First-principles data

Crystal & Symmetry & Method & Electron effective mass m* [m_e] \\
\hline
monoclinic MgZn$_2$C$_3$N$_6$ & C2/m & r2SCAN meta-GGA & 0.78 \\